Calculated properties

Formula; Space group; Theory; Remark; Highest zone-center phonon [cm⁻¹]
Co4MgIn3; P4/mmm; PET-OMat-S (machine-learned potential); without LO-TO splitting; 314